Relaxed structures from a DFT study of iPrOH adsorbed on fluorinated rutile SnO2(110), with 4.7 terminal F and 4.7 bridging F per nm²

They can include metastable forms and reference structures, such as a clean host or a free molecule. Learned potentials proposed many of the starting structures, and made any amorphous part.

A slab (C3F24H8O85Sn48), relaxed in r2SCAN+rVV10 with the first 78 atoms held:
168
Lattice="11.7086 0 0 4.0184 10.9974 0 0 0 35" pbc="T T F"
F 2.622 1.834 5.001
F 5.241 3.667 5.001
F 7.865 5.499 5.001
F 10.487 7.33 5.001
F 13.108 9.16 5.001
F 4.019 10.996 5
F 7.162 0.92 5.77
F 9.783 2.751 5.77
F 12.404 4.586 5.769
F 3.317 6.419 5.77
F 5.939 8.251 5.77
F 8.559 10.085 5.769
Sn 11.705 0.003 6.897
Sn 2.618 1.837 6.897
Sn 5.239 3.67 6.898
Sn 7.86 5.502 6.898
Sn 10.481 7.336 6.897
Sn 13.102 9.168 6.897
O 9.626 0.186 7.003
O 4.697 1.655 7.011
O 12.247 2.019 7.004
O 7.318 3.487 7.01
O 3.159 3.853 7.006
O 9.939 5.321 7.011
O 5.781 5.686 7.006
O 12.559 7.154 7.012
O 8.402 7.519 7.005
O 3.473 8.987 7.01
O 11.023 9.352 7.005
O 6.094 10.82 7.011
Sn 5.851 0.004 7.1
Sn 8.472 1.837 7.101
Sn 11.093 3.67 7.098
Sn 13.714 5.503 7.1
Sn 4.627 7.336 7.1
Sn 7.248 9.169 7.099
O 7.161 0.921 8.353
O 9.782 2.755 8.352
O 12.402 4.587 8.352
O 3.316 6.42 8.352
O 5.937 8.254 8.352
O 8.558 10.087 8.352
O 11.704 0.006 8.982
O 2.617 1.838 8.983
O 5.239 3.671 8.984
O 7.86 5.503 8.984
O 10.481 7.336 8.983
O 13.102 9.17 8.983
Sn 1.308 0.92 10.277
Sn 3.929 2.753 10.277
Sn 6.55 4.586 10.278
Sn 9.171 6.419 10.278
Sn 11.792 8.252 10.277
Sn 14.413 10.085 10.277
O 9.217 0.771 10.363
Sn 7.162 0.921 10.416
O 5.106 1.071 10.364
O 11.839 2.604 10.364
Sn 9.783 2.753 10.415
O 7.727 2.903 10.363
O 2.751 4.437 10.364
Sn 12.404 4.586 10.414
O 10.348 4.736 10.364
O 5.373 6.27 10.362
Sn 3.317 6.42 10.415
O 12.969 6.569 10.362
O 7.994 8.103 10.363
Sn 5.938 8.252 10.415
O 3.882 8.402 10.363
O 10.614 9.936 10.362
Sn 8.559 10.085 10.415
O 6.503 10.235 10.362
O 11.706 0.004 11.594
O 2.618 1.837 11.595
O 5.239 3.671 11.595
O 7.86 5.504 11.595
O 10.482 7.336 11.595
O 13.102 9.169 11.594
O 7.161 0.923 12.444
O 9.79 2.761 12.449
O 8.554 10.085 12.446
O 12.399 4.588 12.454
O 3.319 6.426 12.454
O 5.932 8.25 12.452
Sn 11.704 0.003 13.616
Sn 7.863 5.504 13.615
Sn 10.479 7.339 13.63
Sn 13.101 9.173 13.629
O 9.649 0.157 13.665
O 4.678 1.681 13.663
Sn 2.631 1.849 13.67
Sn 8.473 1.843 13.745
O 12.277 1.988 13.719
O 7.283 3.523 13.705
Sn 5.223 3.663 13.671
O 3.176 3.828 13.659
O 9.921 5.356 13.68
O 5.801 5.648 13.721
O 12.535 7.192 13.688
O 8.424 7.487 13.668
O 3.446 9.018 13.679
O 11.046 9.32 13.674
O 6.073 10.864 13.712
Sn 5.848 0.003 13.755
Sn 11.097 3.673 13.78
Sn 13.713 5.508 13.761
Sn 4.624 7.336 13.78
Sn 7.246 9.17 13.759
O 7.185 0.898 15.031
O 9.761 2.762 15.049
O 8.574 10.06 15.047
O 12.414 4.599 15.067
O 3.303 6.418 15.069
O 5.929 8.282 15.056
O 7.891 5.532 15.663
O 10.478 7.353 15.696
O 13.094 9.179 15.697
O 15.679 10.988 15.668
O 2.672 1.887 15.758
O 5.167 3.635 15.755
Sn 1.269 0.943 16.848
Sn 6.542 4.626 16.841
O 5.101 1.079 16.921
Sn 11.798 8.246 16.945
O 11.791 2.591 16.954
O 7.69 2.945 16.991
O 10.322 4.795 17.048
O 5.398 6.299 16.97
Sn 9.171 6.44 16.953
O 8.011 8.085 17.042
Sn 14.395 10.09 16.959
O 6.478 10.295 17.032
O 9.216 0.744 17.089
Sn 7.161 0.929 17.09
Sn 9.751 2.787 17.133
O 2.786 4.396 17.145
Sn 12.408 4.571 17.148
O 12.951 6.594 17.064
Sn 5.924 8.29 17.141
O 3.841 8.449 17.051
O 10.655 9.911 17.069
Sn 8.559 10.088 17.122
Sn 3.33 6.415 17.152
Sn 3.942 2.721 17.252
F 11.692 0.029 18.241
F 7.846 5.515 18.234
F 2.245 1.916 18.295
F 5.356 3.96 18.303
F 10.483 7.355 18.287
F 13.091 9.167 18.294
F 6.95 1.089 19.014
F 9.732 2.77 19.038
F 5.938 8.28 19.044
F 8.59 10.08 19.033
F 12.365 4.552 19.055
F 3.349 6.457 19.058
H 5.344 1.655 19.345
O 4.407 1.934 19.269
H 2.846 4.016 20.025
H 2.908 1.591 20.612
C 3.829 2.175 20.61
C 3.531 3.642 20.789
H 4.443 4.239 20.772
H 5.016 0.561 21.405
C 4.813 1.613 21.61
H 5.751 2.173 21.588
H 3.038 3.792 21.751
H 4.392 1.696 22.612

A slab (C3F24H8O85Sn48), relaxed in r2SCAN+rVV10 with the first 78 atoms held:
168
Lattice="11.7086 0 0 4.0184 10.9974 0 0 0 35" pbc="T T F"
F 2.622 1.834 5.001
F 5.241 3.667 5.001
F 7.865 5.499 5.001
F 10.487 7.33 5.001
F 13.108 9.16 5.001
F 4.019 10.996 5
F 7.162 0.92 5.77
F 9.783 2.751 5.77
F 12.404 4.586 5.769
F 3.317 6.419 5.77
F 5.939 8.251 5.77
F 8.559 10.085 5.769
Sn 11.705 0.003 6.897
Sn 2.618 1.837 6.897
Sn 5.239 3.67 6.898
Sn 7.86 5.502 6.898
Sn 10.481 7.336 6.897
Sn 13.102 9.168 6.897
O 9.626 0.186 7.003
O 4.697 1.655 7.011
O 12.247 2.019 7.004
O 7.318 3.487 7.01
O 3.159 3.853 7.006
O 9.939 5.321 7.011
O 5.781 5.686 7.006
O 12.559 7.154 7.012
O 8.402 7.519 7.005
O 3.473 8.987 7.01
O 11.023 9.352 7.005
O 6.094 10.82 7.011
Sn 5.851 0.004 7.1
Sn 8.472 1.837 7.101
Sn 11.093 3.67 7.098
Sn 13.714 5.503 7.1
Sn 4.627 7.336 7.1
Sn 7.248 9.169 7.099
O 7.161 0.921 8.353
O 9.782 2.755 8.352
O 12.402 4.587 8.352
O 3.316 6.42 8.352
O 5.937 8.254 8.352
O 8.558 10.087 8.352
O 11.704 0.006 8.982
O 2.617 1.838 8.983
O 5.239 3.671 8.984
O 7.86 5.503 8.984
O 10.481 7.336 8.983
O 13.102 9.17 8.983
Sn 1.308 0.92 10.277
Sn 3.929 2.753 10.277
Sn 6.55 4.586 10.278
Sn 9.171 6.419 10.278
Sn 11.792 8.252 10.277
Sn 14.413 10.085 10.277
O 9.217 0.771 10.363
Sn 7.162 0.921 10.416
O 5.106 1.071 10.364
O 11.839 2.604 10.364
Sn 9.783 2.753 10.415
O 7.727 2.903 10.363
O 2.751 4.437 10.364
Sn 12.404 4.586 10.414
O 10.348 4.736 10.364
O 5.373 6.27 10.362
Sn 3.317 6.42 10.415
O 12.969 6.569 10.362
O 7.994 8.103 10.363
Sn 5.938 8.252 10.415
O 3.882 8.402 10.363
O 10.614 9.936 10.362
Sn 8.559 10.085 10.415
O 6.503 10.235 10.362
O 11.706 0.004 11.594
O 2.618 1.837 11.595
O 5.239 3.671 11.595
O 7.86 5.504 11.595
O 10.482 7.336 11.595
O 13.102 9.169 11.594
O 7.16 0.92 12.457
O 9.782 2.754 12.455
O 12.405 4.589 12.456
O 3.316 6.421 12.457
O 5.937 8.254 12.457
O 8.558 10.086 12.457
Sn 11.706 0.005 13.628
Sn 2.618 1.838 13.631
Sn 5.239 3.671 13.632
Sn 7.86 5.504 13.631
Sn 10.481 7.337 13.632
Sn 13.101 9.169 13.629
O 9.649 0.154 13.691
O 4.674 1.689 13.695
O 12.271 1.988 13.689
O 7.295 3.521 13.693
O 3.183 3.82 13.691
O 9.916 5.354 13.693
O 5.804 5.653 13.693
O 12.537 7.186 13.694
O 8.425 7.486 13.693
O 3.448 9.02 13.695
O 11.046 9.318 13.69
O 6.071 10.854 13.693
Sn 5.85 0.004 13.774
Sn 8.471 1.837 13.768
Sn 11.095 3.672 13.766
Sn 13.715 5.503 13.773
Sn 4.627 7.337 13.773
Sn 7.248 9.17 13.773
O 7.165 0.92 15.073
O 9.783 2.754 15.064
O 12.403 4.583 15.073
O 3.317 6.417 15.073
O 5.939 8.252 15.072
O 8.56 10.085 15.074
O 11.704 0.011 15.694
O 2.615 1.844 15.7
O 5.239 3.673 15.701
O 7.86 5.503 15.7
O 10.48 7.337 15.702
O 13.093 9.171 15.697
Sn 1.308 0.922 16.947
Sn 6.548 4.59 16.949
Sn 9.168 6.422 16.95
Sn 14.412 10.084 16.935
Sn 3.929 2.756 16.951
Sn 11.79 8.253 16.954
O 3.856 8.434 17.041
O 6.481 10.271 17.047
O 9.247 0.746 17.064
O 5.086 1.106 17.057
O 11.853 2.568 17.069
Sn 9.779 2.758 17.138
O 7.706 2.939 17.056
O 2.773 4.405 17.06
O 10.322 4.767 17.057
O 5.396 6.24 17.061
O 12.943 6.601 17.059
O 8.014 8.071 17.061
O 10.637 9.905 17.062
Sn 7.162 0.921 17.156
Sn 12.404 4.588 17.154
Sn 3.316 6.421 17.156
Sn 5.935 8.256 17.155
Sn 8.558 10.087 17.157
F 2.619 1.839 18.284
F 5.242 3.672 18.285
F 7.862 5.501 18.286
F 10.479 7.333 18.286
F 13.105 9.175 18.282
F 4.018 10.984 18.272
F 7.198 0.932 19.058
F 9.767 2.781 19.059
F 12.387 4.561 19.058
F 3.309 6.43 19.056
F 5.915 8.284 19.056
F 8.55 10.099 19.058
H 12.05 2.145 20.117
H 10.435 0.27 20.35
H 1.164 0.624 20.583
C 12.175 1.401 20.906
H 9.693 2.278 20.873
C 10.825 0.758 21.263
O 9.903 1.752 21.659
H 0.876 1.899 21.785
H 3.94 9.948 22.097
C 14.963 10.747 22.379
H 13.989 10.313 22.606
H 11.324 0.232 23.281

A slab (C3F24H8O85Sn48), relaxed in r2SCAN+rVV10 with the first 78 atoms held:
168
Lattice="11.7086 0 0 4.0184 10.9974 0 0 0 35" pbc="T T F"
F 2.622 1.834 5.001
F 5.241 3.667 5.001
F 7.865 5.499 5.001
F 10.487 7.33 5.001
F 13.108 9.16 5.001
F 4.019 10.996 5
F 7.162 0.92 5.77
F 9.783 2.751 5.77
F 12.404 4.586 5.769
F 3.317 6.419 5.77
F 5.939 8.251 5.77
F 8.559 10.085 5.769
Sn 11.705 0.003 6.897
Sn 2.618 1.837 6.897
Sn 5.239 3.67 6.898
Sn 7.86 5.502 6.898
Sn 10.481 7.336 6.897
Sn 13.102 9.168 6.897
O 9.626 0.186 7.003
O 4.697 1.655 7.011
O 12.247 2.019 7.004
O 7.318 3.487 7.01
O 3.159 3.853 7.006
O 9.939 5.321 7.011
O 5.781 5.686 7.006
O 12.559 7.154 7.012
O 8.402 7.519 7.005
O 3.473 8.987 7.01
O 11.023 9.352 7.005
O 6.094 10.82 7.011
Sn 5.851 0.004 7.1
Sn 8.472 1.837 7.101
Sn 11.093 3.67 7.098
Sn 13.714 5.503 7.1
Sn 4.627 7.336 7.1
Sn 7.248 9.169 7.099
O 7.161 0.921 8.353
O 9.782 2.755 8.352
O 12.402 4.587 8.352
O 3.316 6.42 8.352
O 5.937 8.254 8.352
O 8.558 10.087 8.352
O 11.704 0.006 8.982
O 2.617 1.838 8.983
O 5.239 3.671 8.984
O 7.86 5.503 8.984
O 10.481 7.336 8.983
O 13.102 9.17 8.983
Sn 1.308 0.92 10.277
Sn 3.929 2.753 10.277
Sn 6.55 4.586 10.278
Sn 9.171 6.419 10.278
Sn 11.792 8.252 10.277
Sn 14.413 10.085 10.277
O 9.217 0.771 10.363
Sn 7.162 0.921 10.416
O 5.106 1.071 10.364
O 11.839 2.604 10.364
Sn 9.783 2.753 10.415
O 7.727 2.903 10.363
O 2.751 4.437 10.364
Sn 12.404 4.586 10.414
O 10.348 4.736 10.364
O 5.373 6.27 10.362
Sn 3.317 6.42 10.415
O 12.969 6.569 10.362
O 7.994 8.103 10.363
Sn 5.938 8.252 10.415
O 3.882 8.402 10.363
O 10.614 9.936 10.362
Sn 8.559 10.085 10.415
O 6.503 10.235 10.362
O 11.706 0.004 11.594
O 2.618 1.837 11.595
O 5.239 3.671 11.595
O 7.86 5.504 11.595
O 10.482 7.336 11.595
O 13.102 9.169 11.594
O 7.16 0.919 12.458
O 9.783 2.753 12.456
O 12.405 4.588 12.458
O 3.316 6.42 12.459
O 5.937 8.253 12.458
O 8.558 10.085 12.459
Sn 11.706 0.004 13.627
Sn 2.619 1.838 13.63
Sn 5.239 3.67 13.631
Sn 7.86 5.503 13.631
Sn 10.481 7.335 13.631
Sn 13.102 9.168 13.629
O 9.649 0.153 13.693
O 4.675 1.688 13.696
O 12.271 1.987 13.693
O 7.295 3.52 13.694
O 3.184 3.82 13.694
O 9.916 5.353 13.694
O 5.805 5.652 13.696
O 12.537 7.186 13.697
O 8.425 7.485 13.695
O 3.449 9.02 13.697
O 11.046 9.318 13.694
O 6.072 10.853 13.696
Sn 5.85 0.003 13.773
Sn 8.472 1.837 13.767
Sn 11.095 3.671 13.768
Sn 13.715 5.503 13.774
Sn 4.627 7.336 13.774
Sn 7.248 9.169 13.774
O 7.164 0.921 15.073
O 9.783 2.753 15.068
O 12.403 4.583 15.076
O 3.317 6.417 15.075
O 5.939 8.251 15.074
O 8.56 10.084 15.076
O 11.704 0.009 15.695
O 2.618 1.843 15.701
O 5.241 3.668 15.703
O 7.861 5.5 15.702
O 10.48 7.333 15.702
O 13.096 9.172 15.699
Sn 1.31 0.921 16.942
Sn 6.548 4.588 16.95
Sn 11.79 8.25 16.95
Sn 14.414 10.083 16.937
Sn 3.93 2.754 16.954
Sn 9.169 6.42 16.951
O 3.857 8.435 17.048
O 9.247 0.743 17.068
Sn 7.161 0.919 17.15
O 5.086 1.104 17.064
O 11.855 2.567 17.068
Sn 9.782 2.755 17.141
O 7.709 2.936 17.068
O 2.775 4.404 17.065
O 10.321 4.764 17.067
O 5.395 6.239 17.065
O 12.944 6.6 17.059
O 8.014 8.069 17.064
O 10.639 9.903 17.06
O 6.482 10.269 17.052
Sn 12.405 4.586 17.157
Sn 3.316 6.42 17.157
Sn 5.936 8.254 17.156
Sn 8.559 10.084 17.157
F 2.614 1.836 18.285
F 5.244 3.669 18.288
F 7.861 5.499 18.289
F 10.48 7.333 18.287
F 13.104 9.17 18.285
F 4.019 10.996 18.276
F 7.204 0.919 19.055
F 9.781 2.757 19.068
F 12.391 4.568 19.06
F 3.304 6.44 19.059
F 5.915 8.281 19.058
F 8.565 10.089 19.059
H 9.604 0.165 19.911
H 11.624 1.335 20.738
H 9.179 2.104 20.702
H 4.094 10.569 20.928
C 9.743 0.278 20.999
C 11.246 0.46 21.267
O 9.053 1.443 21.403
H 13.688 9.176 21.441
H 12.113 9.998 21.498
C 13.174 10.093 21.731
H 11.409 0.594 22.336
H 13.283 10.225 22.809
